Formula & Symmetry & Case & Method & Remark & Result \\
\hline
tetragonal Os2Al3 & I4/mmm & Al_Os-V_Os pair & r2SCAN & this method missed its lab check on diffusion in compounds; uses lower magnetic states in which it wasn't relaxed & effective formation energy at 300 °C and exact stoichiometry 2.87 eV \\
cubic nickel monoaluminide & Pm-3m & nickel–aluminum divacancy & r2SCAN & this method missed its lab check on diffusion in compounds; its lowest form is 2 × Ni vacancy plus Ni on Al's site & effective formation energy at 300 °C and exact stoichiometry 1.87 eV \\
vacancy on the Al sublattice at the Al/Zr-terminated (111) facet of L1_2-type Al3Zr & - & unreconstructed surface & RPBE & not checked against measurements & E_f^eff at 300 °C (relative to stoichiometric bulk) 1.63 eV \\
ZrSi2 & Cmcm & Zr on Si's site paired with one Si vacancy & PBEsol & the same calculation in r2SCAN missed its lab check on diffusion in compounds & effective formation energy at 300 °C and exact stoichiometry 4.23 eV \\
TiSi2 & Fddd & Ti vacancy, with a the shortest axis and c the longest & RPBE & the same calculation in r2SCAN missed its lab check on diffusion in compounds & effective formation energy at 300 °C and exact stoichiometry 2.31 eV \\
Al adatom on Al/Nb-terminated D022 Al3Nb(112) & - & unreconstructed surface & r2SCAN & not checked against measurements; uses lower magnetic states in which it wasn't relaxed & E_f^eff at 300 °C (relative to stoichiometric bulk) 0.82 eV \\
Si atom adsorbed on the Si termination of CrB-type LuSi(110) & - & unreconstructed, termination with the lowest surface energy & PBEsol & not checked against measurements; uses lower magnetic states in which it wasn't relaxed & E_f^eff at 300 °C (relative to stoichiometric bulk) 0.33 eV \\
Al vacancy on Al/Y-terminated D019 Al3Y(10-10) & - & unreconstructed, termination with the lowest surface energy & RPBE & not checked against measurements & E_f^eff at 300 °C (relative to stoichiometric bulk) 1.07 eV \\